At the ωB97X-D3(BJ) level, gaseous Pd(allyl)H⁺ (doublet, rearranged, cation of: (allyl)hydridopalladium) shows a Pd-C distance (min.) of 2.186 Å.
According to ωB97X-D3(BJ), gaseous Pd(allyl)2 (name: bis(allyl)palladium) has a shortest central atom–ligand distance d(Pd–C) of 2.132 Å, a largest Pd–C separation between centre and ligand of 2.164 Å and an allyl-Pd-allyl angle of 180 degrees.
According to ωB97X-D3(BJ), gaseous Pd(allyl)F⁻ (doublet, anion of: (allyl)fluoropalladium) has a shortest central atom–ligand distance d(Pd–C) of 2.079 Å, a largest Pd–C separation between centre and ligand of 2.249 Å, a R_Pd–F of 2.056 Å and a F-Pd-allyl angle of 174 degrees.
At the ωB97X-D3(BJ) level, gaseous Pd(allyl)(OH)⁻ (doublet, anion of: (allyl)(hydroxo)palladium) shows a shortest central atom–ligand distance d(Pd–C) of 2.097 Å, a largest Pd–C separation between centre and ligand of 2.311 Å, a R_Pd–O of 2.051 Å and a O-Pd-allyl angle of 170 degrees.
According to ωB97X-D3(BJ), gaseous Pd(allyl)H (name: (allyl)hydridopalladium) has a shortest central atom–ligand distance d(Pd–C) of 2.025 Å, a largest Pd–C separation between centre and ligand of 2.339 Å, a Pd–H distance (center to ligand) of 1.582 Å and a H-Pd-allyl angle of 131 degrees.